Task: estimate the DFT-r2SCAN result for orthorhombic HfZr2VO8 (Pmm2).
Answer: calculated bandgap energy 0.00 eV

Q: What does HSE06+D3(BJ) give for trigonal Al2NP (P3m1)?
A: The calculated bandgap energy is 0.23 eV.

Q: What does DFT (LDA) give for rhombohedral HfGe4SiN8 (R3m) (-0.8% biaxial strain in the (10-10) plane)?
A: The calculated bandgap energy is 1.95 eV.

Task: estimate the DFT-r2SCAN result for GaIn4P4As (R3m).
Answer: calculated bandgap energy 0.50 eV